First-principles data

| Crystal | Symmetry | Case | Theory | Volume per atom [Å³ per atom] |
|---|---|---|---|---|
| B2 FeSi | - | at a pressure of 9 GPa | PET-OMAD-S (machine-learned potential) | 9.9 |
| SrCaS2 | P4/mmm | +3% biaxial strain in the (001) plane | DFT-PBEsol | 25.8 |